formula & space group & system & functional & remark & core-level S 2p binding-energy shift (relative to the perfect crystal) [eV] \\
\hline
zincblende ZnS & F$\bar{4}$3m & nearest-neighbor V$_{\mathrm{S}}$–H$_{\mathrm{i}}$ pair, charge +1, atom: S with 4 Zn at 2.25 to 2.37 Å, 3.8 Å from the defect & PBEsol ΔSCF on r2SCAN geometries & such values missed their lab check, which had only other elements & 0.53 \\